- bilayer of GaSe-type GaInS2 (S-In-Ga-S from the bottom) on HfSe2 sliding from AbC AccA to AbC BaaB stacking, stacking sequence read from the bottom up, capital letters denote anions, lattice-matched by strain: HSE06-D3(BJ) on r²SCAN+rVV10 geometries (remark: not checked against measurements) change in electrostatic potential difference across the slab (vacuum above minus vacuum below) -36.4 mV, switchable out-of-plane polarization P_2D (half the absolute change in dipole per area) 0.161 pC/m